Computed values

| Crystal | Case | Method | Remark | Zinc-67 quadrupolar coupling C_Q [MHz] |
|---|---|---|---|---|
| gallium zinc oxide (amorphous, 1 Ga per 5 Zn) | Zn atom (bonded to 4 O; 3.23 Å from the defect) at interstitial H (charge -1; as H on metal; nearest metals Zn at 1.6 Å, Ga at 2.6 Å, Zn at 2.7 Å, Zn at 3.0 Å and Ga at 3.0 Å) | HSE06 on r2SCAN geometries | such values missed their lab check; a learned potential made the glass; usually not the lowest form at this charge; includes a lasting rearrangement of the glass | 23.3 |